First-principles data

Formula	Space group	Functional	Result
N12 Rb2 Zn1	Pca21, #29	r2SCAN	single-crystal elastic constant C44 10.6 GPa; single-crystal elastic constant C55 7.7 GPa; single-crystal elastic constant C66 9.5 GPa
intermetallic CaPd4Sn12	Im-3, #204	r2SCAN	g(EF) 0.45 per eV per atom
double perovskite Ba2HoRuO6	-	r2SCAN	electric field gradient Vzz at Ba 0.179 ×10²¹ V/m²; quadrupole asymmetry parameter for barium 0.00; magnitude of the Ba quadrupole coupling constant 1.02 MHz; highest pure quadrupole resonance frequency of barium 0.510 MHz; electric field gradient Vzz at Ru 0.00 ×10²¹ V/m²; electric field gradient Vzz at O 5.20 ×10²¹ V/m²
rubidium mercury neptunium bromide Rb2HgNpBr6	R-3, #148	r²SCAN+rVV10	electron eff. mass (ab plane) 21 m_0; electron effective mass along the c axis 14 m_0
intermetallic Ni8Rh	I4/mmm, #139	r2SCAN	G 108 GPa; Young's modulus (Y) 280 GPa; ν 0.29; crystal density 9.63 g/cc; K 222 GPa; universal elastic anisotropy (AU) 0.71
Mn2Co4Sn2C	I4/mmm	r2SCAN	calculated Eg^SOC 0.00 eV
Ge2 Ru3 Si1 Y3	P-62m, #189	r2SCAN	4p orbital population per Ge atom (occupied states) 3.0; centroid of the occupied Ge 4p PDOS (EF = 0) -2.38 eV; 3p orbital population per Si atom (occupied states) 2.7; centroid of the occupied Si 3p PDOS (EF = 0) -3.73 eV
gold niobium fluoride AuNbF10	P-1, #2	r²SCAN+rVV10	formation energy relative to the convex hull 0.0 meV/atom; cohesive energy 3.79 eV/atom; crystal density 4.63 g/cc; formation energy with SOC -2.189 eV/atom